First-principles data

At the r2SCAN+SOC level, the point defect Va_Zr× in ZrTa2Nb3 (No. 123) (24-atom cell, from the pure elements) (remark: doubtful: it includes the strain energy of another functional's geometry) shows a defect formation energy of 3.12 eV. At the r²SCAN level, the point defect Va_Cs× in vacancy-ordered double perovskite Cs2TeBr6 (36-atom cell) (remark: doubtful: the cell's symmetry or starting geometry may have kept it from a lower structure) shows a computed gap between filled and empty levels of 0.000 eV. At the r2SCAN+D3(BJ)-ATM level, Zr4I4Br3Cl (P1) shows a hole mass (harmonic mean over directions) of 0.990 m_e and an energy of mixing from ZrICl and ZrIBr in the Cm structure of 1.272 meV/atom. At the GGA-PBEsol level, the point defect O_i× in NbPt8 (No. 139) (27-atom cell, Pt-rich) shows a defect formation energy of 2.14 eV. At the HISS level, the (100) surface of OsTe2 (Pnnm) (10.5 Å film) shows a computed band gap of 0.00 eV. At the r2SCAN+rVV10 level, Pt substituting for Co in UCo (I213) (1 in 16) shows a substitution energy of -0.53 eV. At the MACE-MPA-0 (machine-learned potential) level, MgCu3O4 (Pm-3m) shows an elastic Debye temperature of 427.1 K. At the HSE level, the point defect Va_O× (next to 1 Hf, 1 Ti and 1 W) in Hf2WTiO8 (No. 5) (36-atom cell, from the pure elements) (remark: doubtful: it includes the strain energy of another functional's geometry) shows a defect formation energy of 5.14 eV. According to HSEsol, the (010) face of ScBiSe3 (No. 11) (3.9 Å film) has a computed smallest direct gap of 2.543 eV. According to r²SCAN, a (101) thin film of Sr2Ag2In (about 9 Å thick (on the ordered crystal's own axes)) has a work function of 2.61 eV. According to r2SCAN+D3(BJ), HfTiBr5I (Cm) has a net moment of 0.25 μB/atom. According to r2SCAN+rVV10+SOC, CaGeTe2 (No. 166) has a computed widest gap near the Fermi level of 1.522 eV and a computed gap between filled and empty levels of 1.522 eV. According to HSE, HgGeS (No. 156) has a computed band gap of 1.25 eV. At the HSE level, the (100) surface of HfSnSe2Te2 (C2/m) (6.2 Å film) (remark: doubtful) shows a work function of 5.66 eV. At the rev-vdW-DF2 level, the point defect Ta_W (site 2 of 2) in Nb2W2S7Te (No. 156) (1 in 6) shows a density of states within about 0.4 eV of the Fermi level of 0.501 states/eV per atom. According to GGA-PBEsol, YInCu2Sn2S6 (No. 5) has a volume of 20.3 Å³/atom. At the HSE06+D3(BJ) level, a neutral Te vacancy (next to 1 Hf and 2 Ta) in HfTaSe2Te2 (P-1) (24-atom cell, from the pure elements) (remark: doubtful: it includes the strain energy of another functional's geometry) shows a defect formation energy of 2.61 eV. According to SevenNet-l3i5 (machine-learned potential), the (100) face of Y4CSn2 (No. 139) (7.1 Å film) has a surface energy of 0.87 J/m2. According to HSE, Au2CuZn4 (No. 166) (remark: doubtful) has a density of states within about 0.4 eV of the Fermi level of 0.216 states/eV per atom. According to HSE, the (110) face of Ti4CoAg (No. 123) (8.3 Å film) (remark: doubtful) has a work function of 3.60 eV. At the MS1 level, the (100) surface of Sc4CNO2 (I4/mmm) (9.0 Å film) shows a density of states within about 0.2 eV of the Fermi level of 0.162 states/eV per atom. According to r2SCAN+D3(BJ), Se2PtS6 (C2/m) has a mean electron mass of 0.48 m_e. At the mBEEF level, the point defect Br_Te in La6RhTe2 (No. 189) (16.7% Br) shows a density of states within about 0.4 eV of the Fermi level of 1.004 states/eV per atom. According to r²SCAN, Fe6Co2PdPtNi6 (No. 42) has a mean distance from Pd to its 12 nearest neighbours of 2.580 Å.